Computed values

According to transition-state theory on rev-vdW-DF2//r2SCAN+rVV10, RuO4 adsorbed on aminated monoclinic HfO2(001), with 3.8 bridging NH2 and 3.8 bridging OH per nm² (1.06 nm² cell, gas at 10 Pa) (remark: not checked against measurements; includes a rearrangement of the surface; the slab has a lower form) has a log10 of the fractional coverage of physisorbed or chemisorbed intact molecules in equilibrium with the gas at 250 °C, not counting reactions of -7.5.